Simulation summary

AlH2I adsorbed on Al-terminated Ni2Al3(10-11) | rev-vdW-DF2 | shortest bond from adsorbate Al to surface Al 2.54 Å | shortest bond from adsorbate H to surface Al 1.75 Å | shortest bond from adsorbate I to surface Al 2.80 Å | longest Al-H bond length within the adsorbate 1.79 Å | Al-I bond length within the adsorbate 2.74 Å